Calculated properties

Within a collision-limit estimate on r2SCAN-D4//PBE0-D3(BJ), the gas-phase reaction [Sc(iBu)3]2 → 2 Sc(iBu)3 (remark: not checked against measurements) is found to have a log10 of an upper bound on the high-pressure rate constant in s⁻¹ (200 °C) of 1.9, a log10 of an upper bound on the high-pressure rate constant in s⁻¹ (300 °C) of 5.3 and a log10 of an upper bound on the high-pressure rate constant in s⁻¹ (400 °C) of 7.7.
gaseous ZnHBr (name: bromohydridozinc) was studied in binary-encounter-Bethe (BEB) theory on Hartree-Fock orbitals with an ωB97M-V threshold (remark: not checked against measurements), where its total electron-impact ionization cross section at 100 eV equals 7.09 Å², its total electron-impact ionization cross section at 200 eV equals 5.62 Å², its total electron-impact ionization cross section at 500 eV equals 3.45 Å² and its total electron-impact ionization cross section at 1000 eV equals 2.18 Å².
Within HISS, carbon substituting for oxygen in monoclinic HfO2 (on the O site with 3 Hf neighbours at a mean 2.08 Å, net spin 1 μB at charge +5 and 0 μB at charge +4) (remark: it has rearranged away from the named sites; one charge is never the lowest (negative U); this method missed its lab check) is found to have a transition level above valence band (+5/+4) of 1.95 eV and a transition level below conduction band (+5/+4) of 4.63 eV.
I in place of one Si atom 5.1 Å below the Si-terminated C49-TiSi2(021) surface (axes a < c < b) was studied in rev-vdW-DF2 (remark: this method missed its lab check on pure metals; the real surface would probably be partly covered by its own adatoms), where its substitution energy (I taken from gaseous HI minus ½ H2, Si returned to solid Si) equals 2.96 eV.
Within r2SCAN on PBEsol geometries, Rh-site Ag impurity at the 60° dislocation (b = 1/2⟨110⟩) in Rh (space group Fm-3m) (Burgers vector 1/2⟨110⟩, line along ⟨110⟩, glide plane (111), one defect per 8.0 Å of line) (remark: this method missed its lab check in other metals) is found to have a binding energy to the dislocation (positive if they attract) of 0.54 eV.
Within HSE06 (partly with r2SCAN force constants) + T-matrix and Boltzmann transport, cobalt substituting for carbon in 3C-SiC (space group F-43m) (charge +1, Co relaxed off the site, like an interstitial beside a vacancy, no free-carrier scattering, 1e20 defects/cm³) (remark: the same calculation in r2SCAN missed its lab check on dopants that give free carriers; the defect's scattering is probably a little low; from a small supercell, whose images affect the defect strongly; rough, as a distortion around the defect is nearly unstable) is found to have a mean phonon-defect scattering rate from the force-constant change alone (2 THz) of 1.8 ns⁻¹, a mean phonon-defect scattering rate from the force-constant change alone (3 THz) of 38 ns⁻¹, a mean phonon-defect scattering rate from the force-constant change alone (4 THz) of 230 ns⁻¹, a mean phonon-defect scattering rate from the force-constant change alone (6 THz) of 41 ns⁻¹, a mean phonon-defect scattering rate from the force-constant change alone (8 THz) of 140 ns⁻¹ and a mean phonon-defect scattering rate from the force-constant change alone (12 THz) of 130 ns⁻¹.
Within PBEsol on HSE06 geometries, Au on Si's site in β-Si3N4 (space group P63/m) (charge -2, spin 1/2, about C1 symmetry, nucleus: N with 2 Si at 1.65 Å and 1 Au at 2.04 Å, 2.04 Å from the atom with the most spin) is found to have an isotropic ¹⁴N hyperfine coupling a of 13.1 MHz, an axial ¹⁴N hyperfine coupling b (A∥ = a + 2b) of 4.17 MHz, a quadrupole coupling eQVzz/h of ¹⁴N of -2.04 MHz and a net spin on the atom (in its Voronoi cell) of 0.090 electrons.
An N atom (in C6H6N; bonded to H and C, and to In of the surface) of the adsorbed product of the step OH* + aniline → NHPh* + H2O on hydroxyl-terminated bixbyite In2O3(111) with 3.4 bridging OH groups per square nanometer (coverage 0.56 per nm²) was studied in r2SCAN ΔSCF on r2SCAN+rVV10 geometries (remark: not checked against measurements; the product may have lower forms), where its core-level N 1s binding-energy shift (relative to N bonded to 2 H and C in gaseous aniline) equals -3.42 eV, its initial-state part of the N 1s shift (relative to N bonded to 2 H and C in gaseous aniline) equals -1.25 eV and its final-state (screening) part of the N 1s shift (relative to N bonded to 2 H and C in gaseous aniline) equals -2.17 eV.
an isolated P⁰–As⁰ atom pair (lowest electronic state found, relative to the separate atoms) was studied in scalar-relativistic Hartree-Fock (remark: not checked against measurements), where its interaction energy (1.8 Å apart) equals -0.395 eV and its interaction energy (2 Å apart) equals -1.289 eV.
Within r2SCAN+rVV10//rev-vdW-DF2, the SiH2OCH3* → CH3O* + SiH2* step on the Si-terminated ZrSi2(021) slab (bulk axes ordered c < a < b) (remark: the same calculation in rev-vdW-DF2 missed its lab check) is found to have an activation barrier from the adsorbed reactant of 0.86 eV.
pyridine adsorbed on bare β-Mo2N(001) (coverage 0.69 per nm², intact) was studied in vdW-DF2 (remark: the surface is metastable, as it has a lower form), where its shortest bond from adsorbate N to surface Mo equals 2.18 Å.
Gd-doped wurtzite Al0.67Sc0.33N with Gd on 8.33% of cation sites (stress-free, one quasi-random Al28Sc16Gd4N48 cell, single domain) was studied in LDA (remark: the same calculation in r2SCAN+rVV10 missed its lab check), where its piezoelectric constant d33 equals 34.7 pm/V, its piezoelectric constant d31 equals -13.0 pm/V, its piezoelectric constant d15 equals -3.4 pm/V and its piezoelectric constant d33,f of a clamped film (along c) equals 15.18 pm/V.
the gas-phase silylation Ir(acac)(CO)2 + SiH2Cl2 → Ir(SiHCl2)(CO)2 + Hacac (Hacac: acetylacetone (enol), acac: acetylacetonate) was studied in transition-state theory with Eckart tunneling on PBE0-D3(BJ)//ωB97X-D3(BJ) (remark: not checked against measurements), where its log10 of the rate constant in cm³ molecule⁻¹ s⁻¹ (100 °C, high-pressure limit) equals -26.2, its log10 of the rate constant in cm³ molecule⁻¹ s⁻¹ (200 °C, high-pressure limit) equals -23.7, its log10 of the rate constant in cm³ molecule⁻¹ s⁻¹ (300 °C, high-pressure limit) equals -22.0 and its log10 of the rate constant in cm³ molecule⁻¹ s⁻¹ (400 °C, high-pressure limit) equals -20.8.
F_{i} diffusion in cubic BAs (path: the lowest for long-range travel, charge -1) was studied in PBEsol (remark: a rival form or path lies close; not checked against measurements), where its lowest principal value of the saddle's elastic dipole less the ground state's orientation average (positive if it expands the crystal) equals -10.6 eV, its middle principal value of the saddle's elastic dipole less the ground state's orientation average (positive if it expands the crystal) equals -0.3 eV and its highest principal value of the saddle's elastic dipole less the ground state's orientation average (positive if it expands the crystal) equals 18.0 eV.
H_{i} diffusion in diamond cubic Si (space group Fd-3m) (path: the lowest for long-range travel, charge -1) was studied in HSE06 (remark: the same calculation in r2SCAN missed its lab check), where its lowest principal value of the saddle's elastic dipole less the ground state's orientation average (positive if it expands the crystal) equals -6.2 eV, its middle principal value of the saddle's elastic dipole less the ground state's orientation average (positive if it expands the crystal) equals 2.5 eV and its highest principal value of the saddle's elastic dipole less the ground state's orientation average (positive if it expands the crystal) equals 2.5 eV.
Within HSE06 on r2SCAN geometries, an In atom (neighbours O at 2.11, 2.12, 2.15 and 2.21 Å; nearest metal Ga at 3.24 Å; 2.31 Å from the defect) with the most spin in its sphere at an O vacancy (charge +1; the missing O was bonded to 3 In and 1 Zn; nearest metals In at 2.3 Å, Zn at 2.5 Å, In at 2.5 Å, In at 2.6 Å and In at 3.0 Å) in a-In–Ga–Zn–O with cation ratio In:Ga:Zn = 1:3:6 (remark: a learned potential made the glass; it may ionize in a larger cell; this form is never the stable one in HSE06) is found to have a net s spin on the atom (in its PAW sphere) of 0.116 electrons, a net p spin on the atom (in its PAW sphere) of 0.034 electrons and a net d spin on the atom (in its PAW sphere) of 0.009 electrons.
Within rev-vdW-DF2, the reaction TaCp(NH)(CO)2* → TaCp(NH)(CO)* + CO* on N-terminated ε-TaN(10-11) (remark: this method puts whole depositions too far uphill) is found to have a reaction energy (each species adsorbed separately) of -0.13 eV.
the first intermediate in the aqueous cleavage of the Zr-O bond of Zr(OH)3-OSi(OH)3 (a cluster model of a silicate of Zr) by HF with H3O⁺ (3 further explicit waters, etchant at 1 mol/L, its parts already together, a path on which the metal first binds the new group; at this point: with the bond whole and a new group other than water on the metal) was studied in B3LYP-D4/C-PCM, where its Zr-O distance (bond to the leaving group) equals 1.993 Å, its Zr-F distance (new bond) equals 1.982 Å and its angle between the new bond and the bond to the leaving group equals 97 degrees.
The band of the bend of OH bonded to Mo (one mode per cell) at the reacting site after the step O-MoCl4* + H2O + H2O → O-MoCl3(OH)* + HCl + H2O (earlier: MoCl5 binds at O-H and loses Cl as HCl) on α-cristobalite SiO2(101) with 4.9 single silanols per nm² (1.6 nm² cell) was studied in PBEsol (remark: not checked against measurements; the product may have lower forms), where its infrared intensity (per cell, field normal to the surface) equals 15 km/mol.
An H atom (neighbours In at 1.97 Å (which has 5 O), In at 2.03 Å (6 O); nearest O at 2.55 and 2.55 Å) at an O vacancy holding two H (charge 0; as two H on metals; the missing O was bonded to 3 In and 1 Zn; nearest metals Zn at 1.9 Å, In at 2.2 Å, In at 2.2 Å, In at 2.3 Å and Ga at 3.1 Å) in a-InGaZnO4 (cooling rate 3 K/ps) was studied in r2SCAN (remark: such values missed their lab check, which had only other elements; a learned potential made the glass), where its quadrupole coupling C_Q of ²H equals 0.046 MHz and its field-gradient asymmetry η equals 0.20.
Within rev-vdW-DF2//ωB97M-V, the gas-phase reaction SiH3Cl → SiH2 + HCl (remark: the same calculation in ωB97M-V missed its lab check on main-group barriers; the saddle lies below the separated products) is found to have an activation enthalpy at 298 K (one step) of 266.8 kJ/mol.
(ethylcyclopentadienyl)(pyrrolyl)ruthenium adsorbed on bare copper(111) (0.88 nm² cell) was studied in optB88-vdW//r2SCAN+rVV10 (remark: not checked against measurements; a lower, reacted state exists; crowded by its periodic images), where its molecular adsorption energy (negative if bound) equals -1.49 eV.
Within PBEsol, ZrO2:C (Pca2₁, C on 6.25% of cation sites) (stress-free, one quasi-random Zr30C2O64 cell) (remark: not checked against measurements) is found to have a Hill bulk modulus of 192 GPa and a Hill shear modulus of 89 GPa.
the gas-phase reaction [SrMe2]2 → 2 SrMe2 was studied in ωB97M-V//PBE0-D3(BJ) (remark: not checked against measurements), where its dissociation enthalpy at 298 K equals 221.5 kJ/mol, its Gibbs energy of reaction at 298 K and 1 bar equals 169 kJ/mol, its Gibbs energy of reaction at 500 K and 1 bar equals 133 kJ/mol and its Gibbs energy of reaction at 700 K and 1 bar equals 98 kJ/mol.
Y-doped wurtzite Al0.75Sc0.25N with Y on 8.33% of cation sites (stress-free, one quasi-random Al32Sc12Y4N48 cell, single domain) was studied in LDA (remark: not checked against measurements), where its piezoelectric constant e33 equals 2.65 C/m², its piezoelectric constant e31 equals -0.80 C/m², its piezoelectric constant e15 equals -0.33 C/m² and its piezoelectric constant e31,f of a clamped film equals -2.52 C/m².
Within B3LYP-D4/C-PCM with no outer waters, [CrF2(OH)3(H2O)]2- (solvent: water) (octahedral, quartet) is found to have a bond length from Cr to F of 1.957 Å, a shortest bond length from Cr to hydroxide of 1.950 Å, a longest bond length from Cr to hydroxide of 1.973 Å and a bond length from Cr to water of 2.196 Å.
the Σ17 (410)[001] symmetric tilt grain boundary in fluorite CoSi2 was studied in RPBE (remark: not checked against measurements; may include another fault beside the boundary; a lower structure may exist), where its work of separation equals 2.68 J/m².
gaseous CoH (name: cobalt monohydride) was studied in r2SCAN-D4//ωB97X-D3(BJ) (remark: not checked against measurements; a ground state's spin is unsure), where its adiabatic electron affinity equals 0.76 eV and its anion vertical detachment energy equals 0.84 eV.
Within HSE06 ΔSCF on r2SCAN+rVV10 geometries, a surface Ge atom (bonded to H and 2 Ge, and to Al of the adsorbate; 0.2 Å above the adsorbate-free surface's top heavy atom) beside reacted AlMe2(OiPr) (inserted into a surface Ge-Si bond) on H/Si0.5Ge0.5(100)-(2×1) with two H per dimer, one on each atom (coverage 0.82 per nm²) (remark: its lab check passed, but had no case like this; one random arrangement of the alloy; a 3p hole stands in for the 3d one; other products may be lower) is found to have a core-level Ge 3d5/2 binding energy (from the vacuum level of the adsorbate-free surface, calibrated to one measured line) of 33.42 eV and a core-level Ge 3d5/2 binding-energy shift (relative to the substrate's own line) of -0.27 eV.
an added boron atom in amorphous MoN (in one cell, at the highest saddle of the easiest endless path, with nearby atoms N 1.43, N 1.45, Mo 2.09, Mo 2.31, Mo 2.40, Mo 2.45, Mo 2.61 Å away) was studied in r2SCAN (remark: a learned potential made the glass), where its Bader charge of B equals 1.51 e, its rough partial volume of B equals 6.6 Å³ and its largest displacement of a host atom (one of Mo) equals 0.41 Å.
gaseous 1-C4H8 (name: 1-butene) was studied in binary-encounter-Bethe (BEB) theory on Hartree-Fock orbitals with an ωB97M-V threshold, where its peak total electron-impact ionization cross section equals 10.2 Å².
a parallel bilayer of HfS2 on H-MoTe2 in AbA BcA stacking (sites lettered from the bottom, anions in capitals, strained to a common lattice) was studied in rev-vdW-DF2 (remark: not checked against measurements; rough, as the gap is nearly or fully closed; sensitive to the choice of valence shells), where its interlayer spacing between the facing atomic planes equals 3.160 Å.